{"formula": "ScHfTe4", "sg": "P2/m", "case": "2D form, 2-layer-thick film", "xc": "DFT (LDA)", "mean density of states in a window of roughly ±0.2 eV centred on E_F [states/eV per atom]": 0.406}
{"formula": "LaScP2", "sg": "R-3m", "case": "(11-20) surface plane, film thickness 11.9 Å", "xc": "DFT-HSE06", "mean density of states in a window of roughly ±0.2 eV centred on E_F [states/eV per atom]": 0.089}
{"formula": "WNi3Zn2", "sg": "P4/mmm", "case": "(101) surface plane, film thickness 10.3 Å", "xc": "r²SCAN+SOC", "mean density of states in a window of roughly ±0.2 eV centred on E_F [states/eV per atom]": 0.628}
{"formula": "Sc2NiAl4Ge2", "sg": "I4/mmm", "case": "(101) surface, 7.8 Å film", "xc": "DFT-r2SCAN", "remark": "doubtful", "mean density of states in a window of roughly ±0.2 eV centred on E_F [states/eV per atom]": 0.407}
{"formula": "V2Mn3CoSi2", "sg": "R3m", "xc": "r²SCAN+rVV10", "mean density of states in a window of roughly ±0.2 eV centred on E_F [states/eV per atom]": 0.166}
{"formula": "CaCoSb2", "sg": "P4/nmm", "case": "(101) surface plane, film thickness 7.8 Å", "xc": "r²SCAN+rVV10", "mean density of states in a window of roughly ±0.2 eV centred on E_F [states/eV per atom]": 0.540, "spin polarization near E_F [%]": 14.49, "max. atomic spin moment m_s [Bohr magnetons]": 2.040}
{"formula": "MgSc3In", "sg": "Cmcm", "xc": "LDA (VWN)", "mean density of states in a window of roughly ±0.2 eV centred on E_F [states/eV per atom]": 1.274}
{"formula": "Pd5SnSe2", "sg": "I4/mmm", "case": "2D form, thickness 1 layer", "xc": "rev-vdW-DF2", "remark": "doubtful", "mean density of states in a window of roughly ±0.2 eV centred on E_F [states/eV per atom]": 0.485}